First-principles data

## amorphous InGaZnO4 (cooled at 3 K/ps), O atom (bonded to 2 In and 1 Ga; 2.77 Å from the defect) at an O vacancy holding one H (charge +1; as H on metal; the missing O was bonded to 2 In and 1 Ga; nearest metals Ga at 1.8 Å, In at 2.0 Å, In at 2.4 Å, Zn at 3.2 Å and Zn at 3.3 Å)
LAK on r²SCAN geometries results
remark: such values missed their lab check; a learned potential made the glass
quadrupole coupling C_Q of ¹⁷O: 3.94 MHz

## gas-phase reaction SiH3(NH2) → SiH2 + NH3
transition-state theory on ωB97M(2)//PBE0-D3(BJ) results
remark: not checked against measurements
log10 of the high-pressure rate constant in s⁻¹ (200 °C): -21.0
log10 of the high-pressure rate constant in s⁻¹ (300 °C): -15.0
log10 of the high-pressure rate constant in s⁻¹ (400 °C): -10.8

## surface reaction SiCl3F* → SiCl2F* + Cl* on the Ni-terminated δ-Ni2Si(100) surface (axes b < a < c)
harmonic transition-state theory on optB88-vdW//rev-vdW-DF2 results
remark: the same calculation in rev-vdW-DF2 missed its lab check on barriers
log10 of the forward rate constant in s⁻¹ (200 °C): 8.4
log10 of the forward rate constant in s⁻¹ (300 °C): 9.1
log10 of the forward rate constant in s⁻¹ (400 °C): 9.6
log10 of the backward rate constant in s⁻¹ (300 °C, per site at unit coverages): -0.1
log10 of the reaction probability per collision from the gas (300 °C): -0.3

## surface-bound MoO(NH)Cl4 on (001)-oriented, Mo/N-terminated beta-phase Mo2N
r²SCAN+rVV10//rev-vdW-DF2 results
remark: the same calculation in rev-vdW-DF2 missed its lab check
formation energy (against Mo(s), HCl(g), NH3(g), H2O(g) and H2(g)): -6.28 eV